{"formula": "wurtzite Al0.67Sc0.33N co-doped with Mg (2.08% of cation sites) and Si (2.08% of cation sites)", "case": "no applied stress, one SQS realization with cell contents Al30Sc16SiMgN48", "xc": "PBEsol", "basal-plane static dielectric constant at fixed strain": 9.98, "static k value along c at fixed strain": 13.91}